| Compound | Symmetry | Case | Theory | Result |
|---|---|---|---|---|
| CuAg2Sn | No. 139 | - | hybrid DFT (HSE06) | ΔH_f 0.04 eV atom⁻¹ |
| LiBaP | No. 63 | - | optB88-vdW | mean atomic volume 25.9 A^3/atom |
| TlInCl4Br2 | No. 1 | - | PET-OMat-S+D3(BJ) (machine-learned potential) | arithmetic mean of the Voigt and Reuss shear moduli 6.88 GPa; Hill-averaged Young's modulus 17.58 GPa; maximum zone-centre phonon frequency ω_max of the modelled cell 249.2 1/cm; mixing enthalpy with respect to Cm TlCl2Br and Cm InCl2Br -0.277 meV/atom; ν (Hill average) 0.278 |
| Ba2GeSe4 | No. 11 | - | DFT (PBEsol) | ΔH_f -1.37 eV atom⁻¹ |
| InGa3BAs5 | No. 160 | - | DFT (r2SCAN) | ΔH_f -0.21 eV atom⁻¹ |
| Cu4Ni2Sn3Sb3 | No. 155 | +3% (11-20) biaxial strain, out-of-plane dimension fixed | HISS | calculated E_g 0.00 eV |
| Ca6AgAuSn4 | No. 139 | - | DFT (r2SCAN) | average DOS within approximately ±0.4 eV of the Fermi level 0.435 states/eV per atom |
| ScSb3Se4Te2 | Cm | - | MACE-MPA-0+D3(BJ) (machine-learned potential) | lowest Γ-point phonon frequency excluding acoustic modes (imaginary reported as negative) 46.46 1/cm |